First-principles data

RhPdCuIn (F-43m), Ag substituting for Rh, 1 in 8 by DFT (r2SCAN) => lattice constant a 6.218 Å, mean distance from the doped site to its 8 nearest neighbours 2.744 Å, change in volume per atom 0.981 %
TlGeVCl6 (P312), Cd substituting for Tl, 25% Cd by DFT (PBEsol) => lattice constant a 6.558 Å, lattice constant c 6.442 Å, change in volume per atom -3.882 %